First-principles data

* cleavage of Si2H6* to 2 SiH3* on Ni/Si-terminated NiSi(111) at 8.6 CO nm⁻² precoverage, cell cross-section 1.16 nm^2: rev-vdW-DF2 (remark: the saddle has no imaginary mode on a rigid slab; the surface itself rearranges; the layer rearranges into a higher form than its reference, and a lower one may exist; DFT didn't follow the whole path) dTS(Si–Si) of the breaking bond 3.04 angstrom, q_ads(TS), net Bader charge 0.32 e, change in forward activation energy on including zero-point energy 0.06 eV